compound	space group	system	method	remark	result
Ge3SiC (010)	Cm, monoclinic	3.7 Å thick layer	DFT-PBEsol	-	specific surface energy 0.78 J/m^2
PbCd5S6	Pm	As substituting for S (site 1 of 6), 1 in 12	DFT-r2SCAN	-	a-axis lattice constant 7.387 angstrom; b 4.199 angstrom; cell parameter along the c axis 10.47 angstrom; avg. dopant–NN distance (4 neighbors) 2.565 angstrom; atomic volume change ΔΩ/Ω_0 2.535 %
Sn2CoZr6	P-62m, hexagonal	neutral vacancy on the Zr sublattice (VZr) (13-fold site), periodic cell with 27 atoms	DFT-PBEsol	-	D(E) averaged from about 0.4 eV below to about 0.4 eV above E_F 1.028 states/eV per atom
zinc tin trioxide (ZnSnO3)	R-3c, rhombohedral	-	DFT-r2SCAN	-	strong optical absorption onset E_onset at 10 μm⁻¹ 3.708 eV; reflectance (589 nm) 13.28 %; index of refraction at 589 nm 2.147; imaginary part of the refractive index at 589 nm 0.006; index of refraction at 193 nm 2.279; imaginary part of the refractive index at 193 nm 0.523
PdNbSi	Pnma, orthorhombic	-	DFT-HSE06	-	D(E) averaged from about 0.4 eV below to about 0.4 eV above E_F 0.421 states/eV per atom
Au7Pd2Ca3	C2/m, monoclinic	-	vdW-DF-C09	-	D(E) averaged from about 0.4 eV below to about 0.4 eV above E_F 0.366 states/eV per atom
AlGa2LaMg (100)	I-4m2, tetragonal	4.3 Å thick layer	v2-sregTM	-	D(E) averaged from about 0.2 eV below to about 0.2 eV above E_F 0.669 states/eV per atom
Zn3Mg2Se4Te	R3m, rhombohedral	-	WC	-	calculated E_gap 0.59 eV
NbNi4Al5	P4/mmm	-	DFT-PBEsol	-	bulk modulus B_0 169 GPa
chalcopyrite cadmium germanium diarsenide	I-42d, tetragonal	substitutional Te impurity at the Cd site (TeCd), 1-in-8 replacement	DFT-r2SCAN	-	calculated energy separation between the highest filled and lowest empty states 0.000 eV
Sn2PtPd2	Cmc2_1, orthorhombic	-	r2SCAN+D3(BJ)-ATM	-	D(E) averaged from about 0.2 eV below to about 0.2 eV above E_F 0.326 states/eV per atom
Ti2Zr3Hf3N8	Cm, monoclinic	neutral vacancy on the N sublattice (VN) (next to 2 Hf, 2 Ti and 2 Zr), periodic cell with 48 atoms	DFT-r2SCAN	-	D(E) averaged from about 0.4 eV below to about 0.4 eV above E_F 0.365 states/eV per atom
hafnium vanadate (HfV2O7)	Pa-3, cubic	substitutional La impurity at the Hf site (La_Hf), 1-in-4 replacement	r2SCAN+D3(BJ)-ATM	-	substitution energy 3.18 eV
In4As3Sb	I-42m, tetragonal	substitutional Si impurity at the As site (SiAs) (site 2 of 2), 1-in-12 replacement	DFT-PBEsol	-	substitution energy 1.30 eV
ZnLa2Mg	P4/mmm, tetragonal	-	DFT-r2SCAN	-	D(E) averaged from about 0.4 eV below to about 0.4 eV above E_F 0.901 states/eV per atom
HfTaSe2Te2	Cm	sheet, 2 layers	DFT (LDA)	-	D(E) averaged from about 0.2 eV below to about 0.2 eV above E_F 0.454 states/eV per atom
Mn2NbHf	P4/mmm, tetragonal	-	DFT-PBEsol	-	isotropic aggregate V_P 5.354 km/s; shear sound speed (polycrystalline) 2.740 km/s; Debye temperature from elastic constants 374.9 K
Zn2Cu2PdTi2 (10-11)	R-3m, rhombohedral	3.6 Å thick layer	DFT-HSE06	-	net spin moment 0.42 Bohr magnetons per atom
Pd5Fe	-	(010) slab, thickness ≈ 11 Å, Pt substituted for the outermost Pd	DFT-HSE06	doubtful	D(E) averaged from about 0.2 eV below to about 0.2 eV above E_F 0.406 states/eV per atom
Zr4Sr3BaO12	Pm, monoclinic	substitutional Nb impurity at the Zr site (NbZr) (site 1 of 2), 1-in-8 replacement	r2SCAN+D3(BJ)-ATM	doubtful: it includes the strain energy of another functional's geometry	substitution energy 3.06 eV
HfSb2	I4/mcm	Ti substituting for Hf, 1 in 8	r2SCAN+SOC	-	D(E) averaged from about 0.4 eV below to about 0.4 eV above E_F 0.299 states/eV per atom
ScBaTe3 (001)	C2/m, monoclinic	8.1 Å thick layer	WC	-	calculated E_gap 0.20 eV
MoW3S2Se6	P-6m2, hexagonal	neutral vacancy on the Se sublattice (VSe) (site 2 of 3), periodic cell with 36 atoms	DFT-PBEsol	doubtful	calculated largest energy gap near the Fermi level 0.219 eV
Al2CuNiCo	P3m1, trigonal	-	DFT-HSE06	-	D(E) averaged from about 0.4 eV below to about 0.4 eV above E_F 0.379 states/eV per atom